First-principles data

HfTi2Pt4Sb4 [I-42m], at 300 K | r2SCAN meta-GGA | lattice thermal conductivity κL of an individual 100 nm crystallite along the a axis 4.7 W/mK | grain-interior phonon thermal conductivity parallel to b at 100 nm grain size 4.7 W/mK | lattice thermal conductivity along the c axis within a single 100 nm grain 4.2 W/mK
SrCa₄P₈ [C2/m], absolute temperature 600 K | r2SCAN meta-GGA | lattice thermal conductivity κL of an individual 100 nm crystallite along the a axis 1.7 W/mK | grain-interior phonon thermal conductivity parallel to b at 100 nm grain size 1.4 W/mK | lattice thermal conductivity along the c axis within a single 100 nm grain 2.0 W/mK
MnInGaS₄ [R3m], absolute temperature 600 K | r²SCAN+rVV10 (remark: metallic, and in good metals electrons carry most of the heat; the lattice part leaves out scattering by electrons, so may be too high) | lattice thermal conductivity κL of an individual 100 nm crystallite along the a axis 2.3 W/mK | grain-interior phonon thermal conductivity parallel to b at 100 nm grain size 2.3 W/mK | lattice thermal conductivity along the c axis within a single 100 nm grain 0.51 W/mK
Mg₅SeS₄ [I4/mmm], absolute temperature 600 K | r2SCAN meta-GGA | lattice thermal conductivity κL of an individual 100 nm crystallite along the a axis 3.0 W/mK | grain-interior phonon thermal conductivity parallel to b at 100 nm grain size 3.0 W/mK | lattice thermal conductivity along the c axis within a single 100 nm grain 1.7 W/mK